Simulation summary

With HSE06, we obtain for interstitial-type Ga defect near the boundary of non-crystalline Al2O3 on non-crystalline InGaZn4O7 (distance to interface 2 = 4.6 Å, in a-Al2O3, CN(O) = 4 at q = +3, CN(O) = 1 at q = +1) (remark: one site in one model; a metastable level; this method missed its lab check) a transition level above valence band of amorphous InGaZn4O7 (+2/+1) of 2.41 eV, a transition level below conduction band of amorphous InGaZn4O7 (+2/+1) of 0.06 eV, a transition level above valence band of amorphous Al2O3 (+2/+1) of 2.26 eV and a transition level below conduction band of amorphous Al2O3 (+2/+1) of 3.18 eV.
With HISS, we obtain for interstitial-type O defect near the boundary of non-crystalline HfO2 on non-crystalline InGaZn4O7 (depth of 0.5 Å in amorphous InGaZn4O7 from interface 1, 2 O neighbor(s) in charge state +2, 2 Hf and 1 Zn neighbor(s) in charge state -2) (remark: one site in one model; a metastable level in HSE06; includes a wider rearrangement of the stack; the defect moves or rebonds away from this site; the same calculation in HSE06 missed its lab check) a transition level above valence band of amorphous InGaZn4O7 (-1/-2) of 2.20 eV.